{"formula": "YHfSbO₆", "sg": "P3̄1c", "xc": "DFT-r2SCAN", "nearest neighbours (Sb–O) [Å]": 1.99, "nearest neighbours (Hf–O) [Å]": 2.09, "nearest neighbours (Y–O) [Å]": 2.31}
{"formula": "Ti2Ni2PtCuAl2", "sg": "P-4m2", "xc": "DFT-r2SCAN", "nearest neighbours (Cu–Al) [Å]": 2.57, "nearest neighbours (Ni–Al) [Å]": 2.57, "nearest neighbours (Ti–Ni) [Å]": 2.57, "nearest neighbours (Ti–Pt) [Å]": 2.62}
{"formula": "FrSnP", "sg": "P63mc", "xc": "r²SCAN+rVV10", "nearest neighbours (Sn–P) [Å]": 2.66, "nearest neighbours (Fr–P) [Å]": 3.50}
{"formula": "RaPb4Se5", "sg": "Immm", "xc": "r²SCAN+rVV10", "nearest neighbours (Pb–Se) [Å]": 3.03, "nearest neighbours (Ra–Se) [Å]": 3.15}
{"formula": "C₇H₁₆N₂O₄", "sg": "P2₁", "xc": "r²SCAN+rVV10", "nearest neighbours (H–O) [Å]": 0.99, "nearest neighbours (H–N) [Å]": 1.02, "nearest neighbours (C–H) [Å]": 1.08, "nearest neighbours (C–O) [Å]": 1.24}
{"formula": "Ca2La2PdPt2", "sg": "C2/m", "xc": "DFT-r2SCAN", "nearest neighbours (La–Pd) [Å]": 2.94, "nearest neighbours (Ca–Pd) [Å]": 2.97, "nearest neighbours (Pt–Pt) [Å]": 2.97}
{"formula": "Sr2RhGe2", "sg": "C2/m", "xc": "DFT-r2SCAN", "nearest neighbours (Rh–Ge) [Å]": 2.43, "nearest neighbours (Sr–Ge) [Å]": 3.06}
{"formula": "MnCo₅", "sg": "C2/m", "xc": "DFT-r2SCAN", "nearest neighbours (Co–Co) [Å]": 2.42, "nearest neighbours (Mn–Co) [Å]": 2.47}
{"formula": "FrTaTeO₆", "sg": "P312", "xc": "DFT-r2SCAN", "nearest neighbours (Te–O) [Å]": 1.94, "nearest neighbours (Ta–O) [Å]": 2.00, "nearest neighbours (Fr–O) [Å]": 3.16}
{"formula": "MgScHfS4", "sg": "Imma", "xc": "DFT-r2SCAN", "nearest neighbours (Mg–S) [Å]": 2.42, "nearest neighbours (Hf–S) [Å]": 2.56, "nearest neighbours (Sc–S) [Å]": 2.59}
{"formula": "Ba₂Sn₂S₅", "sg": "C2/m", "xc": "r²SCAN+rVV10", "nearest neighbours (Sn–S) [Å]": 2.43, "nearest neighbours (Ba–S) [Å]": 3.10}
{"formula": "Mg₂ZnGa", "sg": "Amm2", "xc": "DFT-r2SCAN", "nearest neighbours (Zn–Ga) [Å]": 2.57, "nearest neighbours (Mg–Zn) [Å]": 2.76, "nearest neighbours (Mg–Ga) [Å]": 2.79}
{"formula": "Sr3Co2AmO8", "sg": "P1", "xc": "r²SCAN+U", "nearest neighbours (Co–O) [Å]": 1.88, "nearest neighbours (Am–O) [Å]": 2.18, "nearest neighbours (Sr–O) [Å]": 2.39}
{"formula": "CuAu₆Al", "sg": "I4/mmm", "xc": "DFT-r2SCAN", "nearest neighbours (Au–Al) [Å]": 2.69, "nearest neighbours (Cu–Au) [Å]": 2.69, "nearest neighbours (Au–Au) [Å]": 2.90}
{"formula": "Rb₂PuBr₄F₂", "sg": "C2/m", "xc": "r²SCAN+rVV10", "nearest neighbours (Pu–F) [Å]": 2.08, "nearest neighbours (Pu–Br) [Å]": 2.79, "nearest neighbours (Rb–F) [Å]": 2.88}
{"formula": "TlMnBr₃", "sg": "Pnma", "xc": "r²SCAN+U+rVV10", "nearest neighbours (Mn–Br) [Å]": 2.60, "nearest neighbours (Tl–Br) [Å]": 3.32}
{"formula": "CsGdMgS₃", "sg": "Cmcm", "xc": "r²SCAN+rVV10", "nearest neighbours (Mg–S) [Å]": 2.40, "nearest neighbours (Gd–S) [Å]": 2.78, "nearest neighbours (Cs–S) [Å]": 3.54}
{"formula": "InPuCl₅", "sg": "P1", "xc": "r²SCAN+U", "nearest neighbours (In–Cl) [Å]": 2.43, "nearest neighbours (Pu–Cl) [Å]": 2.69}
{"formula": "Sc₂CoNiGa₁₀", "sg": "P4/mmm", "xc": "DFT-r2SCAN", "nearest neighbours (Co–Ga) [Å]": 2.43, "nearest neighbours (Ni–Ga) [Å]": 2.44, "nearest neighbours (Ga–Ga) [Å]": 2.57, "nearest neighbours (Sc–Ga) [Å]": 2.85}
{"formula": "Ti₃RhN", "sg": "Cmcm", "xc": "DFT-r2SCAN", "nearest neighbours (Ti–N) [Å]": 2.08, "nearest neighbours (Ti–Rh) [Å]": 2.61}
{"formula": "TiVCo2", "sg": "P4/mmm", "xc": "DFT-r2SCAN", "nearest neighbours (Ti–Co) [Å]": 2.55, "nearest neighbours (V–Co) [Å]": 2.55}
{"formula": "Cu₂AsO₄", "sg": "I4₁/amd", "xc": "DFT-r2SCAN", "nearest neighbours (As–O) [Å]": 1.71, "nearest neighbours (Cu–O) [Å]": 2.00}
{"formula": "Tl₂PtI₅", "sg": "Fmmm", "xc": "r²SCAN+rVV10", "nearest neighbours (Pt–I) [Å]": 2.67, "nearest neighbours (Tl–I) [Å]": 3.16}
{"formula": "SrCrF6", "sg": "Fm-3m", "xc": "r²SCAN+U", "nearest neighbours (Cr–F) [Å]": 1.82, "nearest neighbours (Sr–F) [Å]": 2.41}